{"compound": "Zr3V2C5", "space_group": "R-3m", "system": "neutral Zr vacancy (site 1 of 2), 40-atom cell, from the pure elements", "method": "WC", "remark": "doubtful: it includes the strain energy of another functional's geometry", "E_f [eV]": 8.35}
{"compound": "MgIn2HfO6", "space_group": "R3, #146", "system": "V_Mg⁰, 40-atom simulation cell, with respect to the elemental phases", "method": "r2SCAN meta-GGA", "E_f [eV]": 9.83}
{"compound": "HfPd14Ag", "space_group": "P4/mmm", "system": "neutral Pd vacancy (site 1 of 5), 32-atom cell, from the pure elements", "method": "r2SCAN meta-GGA", "E_f [eV]": 1.56}
{"compound": "YPdAuAg", "space_group": "I-4m2, #119", "system": "V_Y⁰, 32-atom simulation cell, with respect to the elemental phases", "method": "DFT (PBEsol)", "E_f [eV]": 3.15}
{"compound": "Sr4Zn3Si", "space_group": "Pmm2, #25", "system": "V_Zn⁰ (site 2 of 3), 32-atom simulation cell, with respect to the elemental phases", "method": "r²SCAN+rVV10", "remark": "doubtful: it includes the strain energy of another functional's geometry", "E_f [eV]": 1.05}
{"compound": "Zn3S2Te", "space_group": "Imm2, #44", "system": "Te_S⁰, 30-atom simulation cell, with respect to the elemental phases", "method": "r²SCAN+D3(BJ)", "E_f [eV]": 1.18}
{"compound": "ordered Ga0.4Al0.6P0.5Sb0.5", "space_group": "P1, #1", "system": "V_P⁰ (site 1 of 5), 40-atom simulation cell, with respect to the elemental phases", "method": "DFT (PBEsol)", "E_f [eV]": 3.20}
{"compound": "Sr2CoCuP2", "space_group": "P-6m2, #187", "system": "P_Cu⁰, 24-atom simulation cell, with respect to the elemental phases", "method": "DFT (PBEsol)", "E_f [eV]": 0.36}
{"compound": "MgCdZnSe3", "space_group": "P3m1, #156", "system": "V_Mg⁰ (site 2 of 2), 48-atom simulation cell, with respect to the elemental phases", "method": "r²SCAN+SOC", "remark": "doubtful: it includes the strain energy of another functional's geometry", "E_f [eV]": 5.24}
{"compound": "Ba2Mg2Sb2O", "space_group": "P63/mmc, #194", "system": "V_Ba⁰ (3-fold site), 42-atom simulation cell, with respect to the elemental phases", "method": "DFT (PBEsol)", "E_f [eV]": 4.40}
{"compound": "Ca2MnRh3", "space_group": "R-3m, #166", "system": "Rh_Mn⁰, 36-atom simulation cell, with respect to the elemental phases", "method": "r2SCAN meta-GGA", "remark": "doubtful: it includes the strain energy of another functional's geometry", "E_f [eV]": 0.11}
{"compound": "Pb4F7I", "space_group": "Cmcm", "system": "neutral Pb vacancy (4-fold site), 24-atom cell, from the pure elements", "method": "WC", "remark": "doubtful: it includes the strain energy of another functional's geometry", "E_f [eV]": 5.03}
{"compound": "MnCr2GeSe6", "space_group": "R3, #146", "system": "V_Cr⁰ (site 2 of 2), 30-atom simulation cell, with respect to the elemental phases", "method": "r2SCAN meta-GGA", "E_f [eV]": 2.49}
{"compound": "Pd3Pb2Te2", "space_group": "Pmmn, #59", "system": "V_Pd⁰ (10-fold site), 28-atom simulation cell, with respect to the elemental phases", "method": "r2SCAN meta-GGA", "E_f [eV]": 0.77}
{"compound": "In5GaAs3Sb3", "space_group": "Cm, #8", "system": "Ga_i⁰, 36-atom simulation cell, with respect to the elemental phases", "method": "SCAN", "remark": "doubtful: it includes the strain energy of another functional's geometry", "E_f [eV]": 1.26}
{"compound": "CaMo2Ge2C", "space_group": "P4/mmm, #123", "system": "Ca_Mo⁰, 24-atom simulation cell, with respect to the elemental phases", "method": "r2SCAN meta-GGA", "E_f [eV]": 1.81}
{"compound": "ordered In0.25Al0.75As", "space_group": "I212121, #24", "system": "As_In⁰, 32-atom simulation cell, with respect to the elemental phases", "method": "r2SCAN meta-GGA", "E_f [eV]": 2.11}
{"compound": "Zr5Ga2Sb", "space_group": "Fmmm, #69", "system": "V_Ga⁰, 32-atom simulation cell, with respect to the elemental phases", "method": "DFT (PBEsol)", "E_f [eV]": 2.88}
{"compound": "TaNi6Cu5", "space_group": "P2/m, #10", "system": "Ta_Cu⁰ (next to 3 Cu, 8 Ni and 1 Ta), 24-atom simulation cell, with respect to the elemental phases", "method": "r2SCAN meta-GGA", "E_f [eV]": -0.63}
{"compound": "Ti3Ta2NbRu6", "space_group": "P-3m1, #164", "system": "Ta_Ru⁰ (next to 4 Ta and 4 Ti), 36-atom simulation cell, with respect to the elemental phases", "method": "rev-vdW-DF2", "remark": "doubtful: it includes the strain energy of another functional's geometry", "E_f [eV]": 0.38}
{"compound": "MgCdZn5O7", "space_group": "R3m, #160", "system": "Cd_Zn⁰ (site 3 of 5), 42-atom simulation cell, with respect to the elemental phases", "method": "r2SCAN meta-GGA", "E_f [eV]": 1.08}
{"compound": "Ti4SiC2Sb", "space_group": "P-6m2, #187", "system": "V_Sb⁰, 32-atom simulation cell, with respect to the elemental phases", "method": "PET-OMat-S (machine-learned potential)", "E_f [eV]": 0.61}
{"compound": "GeSi4C4Sn", "space_group": "Cm", "system": "neutral C vacancy (4-fold site), 30-atom cell, from the pure elements", "method": "PET-MAD-S 1.6 (machine-learned potential)", "E_f [eV]": 3.70}
{"compound": "HPN2", "space_group": "P212121, #19", "system": "V_N⁰ (2-fold site), 32-atom simulation cell, with respect to the elemental phases", "method": "r2SCAN meta-GGA", "E_f [eV]": 3.33}
{"compound": "KGdS2", "space_group": "R-3m", "system": "neutral Gd vacancy, 28-atom cell, from the pure elements", "method": "MS0", "remark": "doubtful: it includes the strain energy of another functional's geometry", "E_f [eV]": 10.09}
{"compound": "Ag2SiTe3", "space_group": "P21/c, #14", "system": "V_Ag⁰ (site 1 of 2), 24-atom simulation cell, with respect to the elemental phases", "method": "DFT (PBEsol)", "E_f [eV]": 0.54}
{"compound": "ordered In0.5Ga0.5Se0.75Te0.25", "space_group": "P3m1, #156", "system": "Ga_In⁰ (site 1 of 4), 48-atom simulation cell, with respect to the elemental phases", "method": "rVV10", "E_f [eV]": -0.15}
{"compound": "FePd2Au", "space_group": "P4/mmm", "system": "neutral O interstitial, 32-atom cell, from the pure elements", "method": "r2SCAN meta-GGA", "remark": "doubtful: it includes the strain energy of another functional's geometry", "E_f [eV]": 2.76}
{"compound": "CaLaPd2As2", "space_group": "P-3m1, #164", "system": "V_Pd⁰, 24-atom simulation cell, with respect to the elemental phases", "method": "DFT (PBEsol)", "E_f [eV]": 1.17}
{"compound": "CrPd12Sn3", "space_group": "P4/mmm, #123", "system": "Sn_Pd⁰ (site 3 of 5), 32-atom simulation cell, with respect to the elemental phases", "method": "r2SCAN meta-GGA", "E_f [eV]": 1.24}
{"compound": "TaW3Se8", "space_group": "Imm2, #44", "system": "Ta_W⁰ (site 2 of 2), 24-atom simulation cell, with respect to the elemental phases", "method": "DFT-LDA", "remark": "doubtful: it includes the strain energy of another functional's geometry", "E_f [eV]": -0.77}
{"compound": "Ca5MgS6", "space_group": "C2/m, #12", "system": "Li_i⁰, 36-atom simulation cell, with respect to the elemental phases", "method": "HSE06 hybrid DFT", "remark": "doubtful: it includes the strain energy of another functional's geometry", "E_f [eV]": 1.43}